Calculated properties

compound; symmetry; case; functional; remark; Fermi contact hyperfine parameter a of ¹¹⁵In [MHz]; anisotropic ¹¹⁵In hyperfine interaction constant b (A∥ = a + 2b) [MHz]
bixbyite In2O3; Ia-3; Mo on In's site next to a vacancy of In, charge +1, spin 1/2, on the In site with 6 O at a mean 2.18 Å and the In site with 6 O at a mean 2.19 Å, about C1 symmetry, nucleus: In with 6 O at 2.11 to 2.22 Å, 2.16 Å from the atom with the most spin; DFT-HSE06; "this charge is never the stable one; the isotropic part lacks core polarization"; -123; -2.01